At the r2SCAN+rVV10 level, orthorhombic SrHgSnS₄ (Ama2) shows a density of 4.92 g/cm3, a formation energy with respect to competing phases of 18 meV per atom and an E_coh per atom of 3.64 eV per atom. Experiment gives SrHgSnS4 (orthorhombic) a density of 4.966 g/cm³ (calculated from X-ray cell).